First-principles data

[GGA-PBEsol] ZrNiSi2 in #31: ΔHf = -0.7 eV per atom
[GGA-PBEsol] CrTiZrN3 in #44 (remark: doubtful: it includes the strain energy of another functional's geometry): ΔHf = -1.7 eV per atom